Compound & Symmetry & Case & Functional & Remark & Result \\
\hline
IrAl & Pm-3m & unsupported (100) film with a thickness of 0.45 nm, made, 3 atomic layers, both faces Al-terminated, 300 K, current along [011] & RPBE on rescaled r2SCAN geometries & not checked against measurements & Sharvin conductance per unit width with E$_F$ shifted by -0.2 eV 4.13 G₀/nm; Sharvin conductance per unit width with E$_F$ shifted by -0.1 eV 4.71 G₀/nm; Sharvin conductance per unit width with E$_F$ shifted by +0.1 eV 6.17 G₀/nm; Sharvin conductance per unit width with E$_F$ shifted by +0.2 eV 6.44 G₀/nm \\
Au at the Cu(111)/TiN(111) coincidence interface with N-terminated TiN & - & one solute atom per 0.66 nm², matched at 4:3 surface cells, rotated by 30°, TiN strained by -2.4% and -2.4% & DFT (PBEsol) & the same calculation in r2SCAN missed its lab check; an idealized interface, with no sites tried inside the TiN & ΔW$_{sep}$ per solute atom (Rice-Wang), solute on the TiN fracture surface, negative for embrittlement 1.64 eV \\
gaseous ZnMe⁻ & - & anion of: methylzinc & ωB97M-V//ωB97X-D3(BJ) & - & spin multiplicity of the ground state 1 \\
gaseous WCp2 & - & name: bis(cyclopentadienyl)tungsten & ωB97M-V//ωB97X-D3(BJ) & - & cation energy change on optimisation from the neutral molecule's geometry -0.17 eV; energy change on structural relaxation of the anion after vertical electron attachment 0.00 eV \\
α-aluminum oxide & - & W interstitial defect, charge 0, atom: Al with 6 O at 1.82 to 2.21 Å and 1 W at 2.24 Å, 2.2 Å from the defect & DFT (r2SCAN) & - & ground-state Bader charge of Al 2.41 e; change in Al Bader charge relative to the perfect crystal -0.10 e \\
Os$_3$Sn$_7$ & Im-3m & r2SCAN structure & LAK + Boltzmann transport with a constant mean free path & the same calculation in r2SCAN missed its lab check & normal Hall coefficient at 295 K (low field, negative for n-type conduction) 10.4 ×10⁻¹⁰ m³/C \\
Si in place of Hf at the 180° domain wall on (010) in polar orthorhombic (Pca21) Hf0.5Zr0.5O2 & - & with the tetragonal pattern reversed and the polar layers in register, which is locally Pbca, cations ordered in planes that alternate along c, charge 0, defect at (0, 0, 0) of the non-polar parent's cell, one defect per 53 Å² of wall, wall moving with oxygen crossing the cation plane & r2SCAN+rVV10 & not checked against measurements & energy barrier for the domain wall to step through the defect in the easier direction 0.388 eV; barrier to the wall stepping through the defect in the less favourable direction 0.817 eV; ΔE$_{barrier}$ for the DW to pass the defect, overall, easier direction 1.145 eV; overall DW propagation barrier across the defect site (harder direction) 1.157 eV; domain-wall motion barrier without the defect, for the same wall area 0.743 eV \\
SiCl$_3$⁺ + Co(CO)$_3$ + 2e⁻ fragmentation channel of gas-phase Co(SiCl$_3$)(CO)$_3$ under electron impact & - & - & PBE0-D3(BJ)//ωB97X-D3(BJ) & not checked against measurements; the double hybrid and the other functionals disagree & thermodynamic energy threshold E$_{thr}$ at 0 K 10.08 eV \\
Ti-N bond breaking by aqueous HCl etchant on surface-oxidized Ti nitride (surface cluster model Ti(OH)$_3$-NHTi(OH)$_3$) & - & 3 further explicit waters, etchant at 1 mol/L, its parts already together, a path on which the metal first binds the new group & r2SCAN-D4/SMD//B3LYP-D4 & this method missed its lab check; the change with temperature is unreliable; the metal has fewer neighbors than in many solids, so may react far more easily than its film; the metal may hold too few waters; ωB97M-V's barriers on metals are below measured ones; forms with a further bridge, which can be much lower, were left out & log10 k (Eyring, per bond, k in s⁻¹, 80 °C, 1 M preassociated etchant) 11.2 \\
silicon & - & complex of a N interstitial defect and substitutional Sn, charge -1, atom: N with 3 Si at 1.74 to 1.76 Å, part of the defect & HSE06 ΔSCF on r2SCAN geometries & such values missed their lab check; one k-point can split like atoms by about 0.3 eV & N 1s BE shift referenced to the nitrogen-on-silicon defect with charge -1 -0.42 eV \\
amorphous gallium-zinc oxide (5:1 Ga:Zn) & - & O atom (bonded to 3 Ga; 3.16 Å from the defect) at an O vacancy (charge +2; the missing O was bonded to 3 Ga and 1 Zn; nearest metals Ga at 2.1 Å, Ga at 2.3 Å, Ga at 2.8 Å, Zn at 2.9 Å and Ga at 3.1 Å) & LAK on r2SCAN geometries & such values missed their lab check; a learned potential made the glass; includes a lasting rearrangement of the glass & ¹⁷O quadrupolar coupling constant C_Q 4.77 MHz \\
an adlayer of Cp on Si-terminated hexagonal MoSi2(10-11) & - & 1.78 nm² cell & optB88-vdW//rev-vdW-DF2 & not checked against measurements; lies above a mixture of thinner and denser layers in rev-vdW-DF2 & average formation energy per adsorbate with respect to CH$_4$ and H$_2$ gases, 1.1 adsorbates/nm² 5.54 eV \\
amorphous Ta2O5 with 4.7 OH per nm² & - & HfCl4 adsorbed on a full inhibitor layer of acetic acid (bound by AcOH + OH* → C2H3O2* + H2O; 3.9 per nm²), 1.27 nm² cell, gas at 10 Pa & transition-state theory on rev-vdW-DF2//r2SCAN+rVV10 & not checked against measurements; one patch of a glass that a learned potential made; the slab has a lower form; with estimated vibrations & log10 of the equilibrium fractional coverage by the intact molecule at 250 °C, ignoring reactions 0.0 \\
germanium & Fd-3m & ordered alloy with Si substituting for 1 of 2 Ge atoms, neutral GeSi cell of symmetry F-43m, in tension along [111], other stresses relaxed & DFT (r2SCAN) & - & separation of the germanium–silicon neighbours most extended by the load at 12.5% applied tensile strain 2.650 Å; separation of the germanium–silicon neighbours most extended by the load at 15% applied tensile strain 2.723 Å; separation of the germanium–silicon neighbours most extended by the load at 17.5% applied tensile strain 2.799 Å; separation of the germanium–silicon neighbours most extended by the load at 20% applied tensile strain 2.880 Å; separation of the germanium–silicon neighbours most extended by the load at 22.5% applied tensile strain 2.977 Å \\
CHNH$_2$* → CHNH* + H* on Ru(0001) & - & - & RPBE//rev-vdW-DF2 & not checked against measurements & reaction energy with each species adsorbed separately -0.37 eV \\
Ti2N & P42/mnm & Sn on N's site & RPBE on r2SCAN geometries & not checked against measurements & Sn impurity formation energy, referenced to bulk Sn and N$_2$ 8.70 eV \\